Computed values

ε-Ti2N in P42/mnm by HISS → calculated band gap 0.0 eV
AgAsSe₂ in R3m by PBEsol → heat of formation -0.1 eV per atom; vs measured: AgAsSe2 (phase not stated): formation enthalpy = -54.4 kJ/mol (298 K, EMF)